formula & space group & theory & superconducting critical temperature T$_{c}$ (anisotropic Migdal–Eliashberg) [K] \\
\hline
InSnBi & R3m, no. 160 & anisotropic Eliashberg theory in PBEsol & 5.8 \\